r2SCAN on HSE06 geometries run on disilicon dinitride oxide (Cmc21), Co_Si, charge -2, spin 3/2, about C1 symmetry, nucleus: N with 2 Si at 1.64 to 1.65 Å and 1 Co at 1.95 Å, 1.95 Å from the atom with the most spin finished: quadrupole coupling eQVzz/h of ¹⁴N = 0.96 MHz, net spin on the atom (in its Voronoi cell) = 0.069 electrons
r2SCAN+rVV10 run on Al4Sb3As (P-43m), interstitial Au, an ordered alloy (remark: this charge state isn't settled) finished: distance from the Au atom to its nearest neighbour, Al (charge 0) = 2.70 Å